{"formula": "disilicon dinitride oxide", "case": "recoil event initiated on the nitrogen sublattice, sinoite structure, axes c < b < a, bonded to 3 Si, 200-atom cell at 0 K, kicked about 3° off [010], 26° from pointing at a bonded neighbour, on a line that passes 0.6 Å from the N atom 2.8 Å ahead, one trajectory after a recoil of 27.1 eV", "xc": "HSE06 on r2SCAN geometries", "remark": "not checked against measurements", "energy stored in the relaxed damage [eV]": 7.24}
{"formula": "α-Al2O3", "sg": "R-3c", "case": "Zr on Al's site next to interstitial H, charge -1, spin 1/2, about C1 symmetry, nucleus: Zr with 1 H at 1.77 Å and 6 O at 2.07 to 2.22 Å, part of the defect and with the most spin", "xc": "r2SCAN on HSE06 geometries", "remark": "not checked against measurements", "quadrupole coupling eQVzz/h of ⁹¹Zr [MHz]": -47.0}
{"formula": "Al0.25Ga0.75N with Si3N4 films on its polar faces", "case": "N atom (bonded to 4 Si at 1.75 to 1.93 Å; 2.1 Å from the defect's centre; 4.2 Å into the amorphous Si3N4 from the interface at the N face (000-1) of Al0.25Ga0.75N) at an N vacancy (charge +1; 4.0 Å into the amorphous Si3N4 from the interface at the N face (000-1) of Al0.25Ga0.75N) in a stack", "xc": "HSE", "remark": "one small model of the interface", "intrinsic-atomic-orbital (IAO) charge of N (ground state) [e]": -1.02}
{"formula": "gaseous C3F3", "case": "name: trifluoropropargyl radical", "xc": "binary-encounter-Bethe (BEB) theory on G0W0 levels//ωB97X-D3(BJ)", "remark": "not checked against measurements", "total electron-impact ionization cross section at 70 eV [Å²]": 8.17, "total electron-impact ionization cross section at 100 eV [Å²]": 8.53, "total electron-impact ionization cross section at 200 eV [Å²]": 7.54, "total electron-impact ionization cross section at 500 eV [Å²]": 4.85, "total electron-impact ionization cross section at 1000 eV [Å²]": 3.05}
{"formula": "monoclinic hafnium dioxide", "case": "Ba–N complex (Ba_Hf–N_O), in its lowest form at each charge", "xc": "HSE", "remark": "the supercell may bias an open shell's anisotropy; not checked against measurements", "lowest principal value of the elastic dipole (positive if it expands the crystal) (charge +2, Fermi level at the valence band top) [eV]": 12.7, "middle principal value of the elastic dipole (positive if it expands the crystal) (charge +2, Fermi level at the valence band top) [eV]": 23.7, "highest principal value of the elastic dipole (positive if it expands the crystal) (charge +2, Fermi level at the valence band top) [eV]": 30.4}
{"formula": "clean Pt(111)", "case": "C atom (bonded to O and Mo; one of 3 alike) of intact adsorbed Mo(CO)6, coverage 0.94 per nm²", "xc": "r2SCAN on r2SCAN+rVV10 geometries", "remark": "at best metastable, as a reacted form is lower", "Bader charge of C (ground state) [e]": 0.93, "Bader charge of C (with the core hole, counting its charge) [e]": 0.30, "adsorbate's gain of Bader electrons with the core hole (which overstates the charge transfer)": 0.91}
{"formula": "amorphous In-Ga-Zn oxide (In:Ga:Zn = 2:1:3)", "case": "O atom (of a hydroxyl; neighbours Ga at 1.98 Å (which has 4 O), Zn at 2.25 Å (5 O), In at 2.29 Å (6 O); H at 0.975 Å; 0.97 Å from the defect) at interstitial H (charge +1; as a hydroxyl; nearest metals Ga at 2.4 Å, Zn at 2.6 Å, Zn at 2.7 Å, In at 2.7 Å and Ga at 3.0 Å)", "xc": "r²SCAN", "remark": "such values missed their lab check; a learned potential made the glass", "quadrupole coupling C_Q of ¹⁷O [MHz]": -6.22, "field-gradient asymmetry η": 0.74}
{"formula": "gaseous TiCpMe", "case": "name: (cyclopentadienyl)(methyl)titanium", "xc": "binary-encounter-Bethe (BEB) theory on G0W0 levels//ωB97X-D3(BJ)", "remark": "not checked against measurements", "peak total electron-impact ionization cross section [Å²]": 20.2, "electron energy at the peak of the ionization cross section [eV]": 70}
{"formula": "SiGe etching by aqueous OH⁻ plus N(CH3)4⁺ (cluster Si(GeH3)3-GeH3, Si-Ge bond broken)", "case": "3 further explicit waters, etchant at 1 mol/L, its parts already together, associative path", "xc": "LC-ωPBE-D3(BJ)/SMD//B3LYP-D4", "remark": "this method missed its lab check; ωB97M-V's barriers for Ge and SiGe are far above those from measured etch rates", "Gibbs energy barrier at 25 °C (largest rise from the reactants or any minimum reached first) [kJ/mol]": 63.4, "log10 of the Eyring rate per bond in s⁻¹ (25 °C, 1 mol/L of preassociated etchant)": 1.7}
{"formula": "luzonite-type Ga0.75Al0.25As", "case": "substitutional Rh on the Ga site (Rh_Ga), an ordered alloy", "xc": "DD-RSH-CAM", "zero phonon line (electron capture at charge 0) [eV]": 1.20}
{"formula": "hexagonal lanthanum(III) oxide", "sg": "P-3m1", "case": "N–N complex (N_O–N_O), charge +4, at a 4-fold site of O, Ci but nearly C2h symmetry, atom: the other of the defect's two N, with 1 N and 4 La as neighbours", "xc": "r²SCAN", "on-site force constant (stiffest axis, with all other atoms held) [eV/Å²]": 130.8, "on-site force constant (middle axis, with all other atoms held) [eV/Å²]": 6.71, "on-site force constant (softest axis, with all other atoms held) [eV/Å²]": 1.05}
{"formula": "gas-phase dissociative ionization e⁻ + MgCl(OtBu) → MgCl + OtBu⁺ (rearranged) + 2 e⁻", "xc": "CCSD(T)//ωB97X-D3(BJ)", "remark": "not checked against measurements", "thermochemical threshold energy at 0 K [eV]": 10.22}
{"formula": "α-cristobalite SiO2(101) with 4.9 single silanols per nm²", "case": "band of the torsion of OH bonded to Si (one mode per cell) at the reacting site before the step Zn-O-H* + HfCl4 → Zn-O-HfCl3* + HCl (earlier: ZnMe2 binds at O-H and loses Me as CH4, then H2O replaces the grafted group's Me with OH, releasing CH4), 1.6 nm² cell", "xc": "GGA-PBEsol", "remark": "such values missed their lab check in r2SCAN+rVV10", "harmonic wavenumber [cm-1]": 1021}
{"formula": "one Sc atom on free-standing monolayer InSe with one Se vacancy in the upper face", "xc": "HSE06+rVV10 on r2SCAN+rVV10 geometries", "remark": "not checked against measurements", "barrier to pass through the sheet from where it lands (from above) [eV]": 0.79, "barrier to pass through the sheet from where it lands (from below) [eV]": 0.57}
{"formula": "polar orthorhombic (Pca21) Hf0.5Zr0.5O2 with Sr on 3.12% of the cation sites and W on 3.12% of the cation sites", "case": "stress-free, one quasi-random Hf15Zr15SrWO64 cell", "xc": "HSE06 on r2SCAN+rVV10 geometries", "remark": "not checked against measurements", "theoretical band gap (counting any defect levels) [eV]": 3.90}
{"formula": "outward transport of boron atoms at the NiAl (100) facet terminated by aluminum", "case": "1.5 B atoms/nm², from its most stable site 2.15 to 4.3 Å deep to that up to 2.15 Å deep", "xc": "RPBE + harmonic transition-state theory on rescaled rev-vdW-DF2 geometries and vibrations", "remark": "not checked against measurements; run without spin, though it may be magnetic; a lower route may have been missed", "log10 of the rate constant in s⁻¹ (200 °C)": 10.6, "log10 of the rate constant in s⁻¹ (300 °C)": 11.0, "log10 of the rate constant in s⁻¹ (400 °C)": 11.3}
{"formula": "the aqueous cleavage of the Ga-Sb bond of GaCl2(H2O)-SbH2 (a cluster model of GaSb) by HF", "case": "3 further explicit waters, etchant at 1 mol/L, a path on which the metal first binds the new group", "xc": "ωB97M-V/C-PCM//B3LYP-D4", "remark": "this method missed its lab check; includes the metal's uptake of water; the metal may hold too few waters", "Gibbs energy of the second intermediate relative to the separated reactants (with the bond whole and a new group other than water on the metal, 25 °C) [kJ/mol]": 20.4}
{"formula": "interstitial O near the interface of SiO2 on Si0.75Ge0.25(001) strained to Si", "case": "0.8 Å into the Si0.75Ge0.25 from interface 2, bonded to 2 Si at charge 0, bonded to 2 Si at charge -2", "xc": "r²SCAN", "remark": "one site in one model; shallow levels aren't counted", "stable charge across the gap of Si0.75Ge0.25 [e]": 0.00}
{"formula": "non-crystalline In–Ga–Zn oxide with [In]:[Ga]:[Zn] = 1:1:4", "case": "O atom (bonded to 2 Ga and 2 Zn; 2.59 Å from the defect) at interstitial H (charge -1; as a hydroxyl; nearest metals Ga at 2.4 Å, Ga at 2.6 Å, Ga at 2.6 Å, Zn at 2.7 Å and Zn at 2.8 Å)", "xc": "HSE06 on r2SCAN geometries", "remark": "such values missed their lab check; a learned potential made the glass; it may ionize in a larger cell; metals trap two of the electrons, and in HSE06 such forms are almost never as stable as charge +1; includes a lasting rearrangement of the glass", "quadrupole coupling C_Q of ¹⁷O [MHz]": 4.58}
{"formula": "non-crystalline In–Ga–Zn oxide with [In]:[Ga]:[Zn] = 3:2:1", "case": "O atom (neighbours Ga at 1.92 Å (which has 3 O), In at 2.13 Å (6 O), In at 2.16 Å (5 O); 3.0 Å from the defect) at an O vacancy (charge 0; the missing O was bonded to 3 In and 1 Ga; nearest metals Ga at 1.4 Å, In at 1.8 Å, In at 2.3 Å, In at 2.9 Å and Ga at 3.7 Å), 1 eV broadening, energy scale calibrated to ZnO's measured peak", "xc": "r2SCAN with half a core hole", "remark": "such values missed their lab check; a learned potential made the glass; the structure isn't a minimum in HSE06", "onset of the O K-edge absorption (where the cross-section reaches 0.25 Mb) [eV]": 531.32, "centroid of the O K-edge absorption (over 528 to 548 eV) [eV]": 538.45, "peak energy of the O K-edge absorption (1st of 3 peaks) [eV]": 533.5, "peak energy of the O K-edge absorption (2nd of 3 peaks) [eV]": 536.1, "peak energy of the O K-edge absorption (3rd of 3 peaks) [eV]": 538.3}
{"formula": "gallium zinc oxide (amorphous, 1 Ga per 5 Zn)", "case": "Zn atom (with a share of the trapped electrons; neighbours O at 1.94, 2.01 and 2.22 Å; nearest metal Zn at 2.32 Å; 2.02 Å from the defect) at an O vacancy holding one H (charge -1; as H on metal; the missing O was bonded to 5 Zn; nearest metals Zn at 2.0 Å, Zn at 2.0 Å, Zn at 2.2 Å, Zn at 2.4 Å and Zn at 2.5 Å)", "xc": "r²SCAN", "remark": "a learned potential made the glass; it may ionize in a larger cell; metals trap two of the electrons, and in HSE06 such forms are almost never as stable as charge +1", "gain of s electrons in the atom's sphere (relative to the same atom without the defect)": 0.10}
{"formula": "amorphous In-Ga oxide (In:Ga = 2:1)", "case": "In atom (bonded to 6 O; 2.86 Å from the defect) at interstitial H (charge -1; as a hydroxyl; nearest metals Ga at 2.4 Å, In at 2.5 Å, In at 2.6 Å, In at 2.6 Å and In at 2.9 Å)", "xc": "r²SCAN", "remark": "not checked against measurements; a learned potential made the glass; it may ionize in a larger cell; metals trap two of the electrons, and in HSE06 such forms are almost never as stable as charge +1; without the cell's charged background, about 0.2 eV higher per unit of positive charge; with the core hole its sign may differ", "initial-state In 1s binding-energy shift (relative to its element's mean in the defect-free film) [eV]": 0.09, "initial-state In 1s binding-energy shift (relative to the same atom without the defect) [eV]": -0.17}
{"formula": "reaction CH4* → CH3* + H* on Si-terminated tetragonal WSi2(112) precovered with 4.8 CH3 per nm²", "case": "1.24 nm² cell", "xc": "optB88-vdW//rev-vdW-DF2", "remark": "the same calculation in rev-vdW-DF2 missed its lab check on clean surfaces' barriers", "activation barrier from the adsorbed reactant [eV]": 2.23, "reverse activation barrier from the separately adsorbed products [eV]": 1.57, "energy of the transition state relative to the gas-phase reactant [eV]": 2.05, "energy of the transition state less that on the clean surface, both relative to the gas [eV]": 0.70}
{"formula": "interstitial Sc in a-SiN:H with 20 at.% H", "case": "charge +2, Fermi level at mid-gap, mean over cells' lowest sites", "xc": "r2SCAN+rVV10 on r2SCAN geometries", "remark": "not checked against measurements; the glass is a bond-switching model; the guest binds to a flaw of the glass in some cells", "solution energy (against bulk Sc) [eV]": -0.23, "solution energy (against a free Sc atom) [eV]": -4.42}